Within DFT-PBEsol, half-Heusler YNiBi is found to have a bulk modulus of 90 GPa.
CoPtSi₄ (P4/mmm) was studied in DFT-PBEsol, where its bulk modulus equals 176 GPa.
Within PET-OMat-S (machine-learned potential), Sr₃V₂O₆ (I4/mmm) is found to have a bulk modulus of 105 GPa.
Na₂InYI₆ (R3) was studied in DFT-PBEsol, where its bulk modulus equals 14 GPa.
Within MACE-MPA-0 (machine-learned potential), ScIrNiIn (F4̄3m) is found to have a bulk modulus of 141 GPa.
Cu₂CdSiS₂Se₂ (Fmm2) was studied in DFT-PBEsol, where its bulk modulus equals 77 GPa.
Within DFT-PBEsol, Tl₂Ga₃P₃S₃ (Pm) is found to have a bulk modulus of 44 GPa.
Hf2TiCN2 (Imm2) was studied in DFT-PBEsol, where its bulk modulus equals 269 GPa.
NbOsAs (F4̄3m) was studied in MACE-MPA-0 (machine-learned potential), where its bulk modulus equals 210 GPa.
ordered In₀.₅Ga₀.₅S (Pmn2₁) was studied in DFT (LDA), where its bulk modulus equals 43 GPa.
Hf₂NiSi₂ (Immm) was studied in DFT-HSE06, where its bulk modulus equals 173 GPa.
Al₆Pb₅ (R3̄c) was studied in DFT-PBEsol, where its bulk modulus equals 42 GPa.
ZrPd2P2 (P-3m1) was studied in DFT-PBEsol, where its bulk modulus equals 163 GPa.
Within MACE-MPA-0 (machine-learned potential), Ca₂Pd₃In (R3̄m) is found to have a bulk modulus of 71 GPa.
Within PET-OMat-S (machine-learned potential), Rb₃TlCl₄ (I4/mmm) is found to have a bulk modulus of 15 GPa.
Within DFT-PBEsol, sodium hexafluoroantimonate(V) (R3̄) is found to have a bulk modulus of 6 GPa.